DFT results

β-Si₃N₄ (0001) slab with 6.0 surface NH₂ and 6.0 surface NH per square nanometer, etch step (*N)2(*NH)Si(NH2) + HF(g) → (*N)2(*NH)SiF + NH3(g) (HF replacing NH2, with a neighbouring group of the surface as the proton's relay), in-plane supercell area: 1.50 nm2 by HSE06-D3(BJ)//r2SCAN+rVV10 (remark: r2SCAN+rVV10 missed its lab check on barriers; a higher saddle may lie on the way; the saddle covers only a later part of the step; the saddle covers only part of the step) => backward barrier from the adsorbed product state 2.23 eV